DFT results

crystal  system  method  remark  ¹¹⁵In NQCC (C_Q) [MHz]
low-density a-InGaZnO4 model with ρ = 5.53 g·cm⁻³  In atom (bonded to 5 O at 2.06 to 2.23 Å), quenched sample no. 2, free of defects  r2SCAN with semicore states  such values missed their lab check, which had only other elements; a learned potential made the glass  328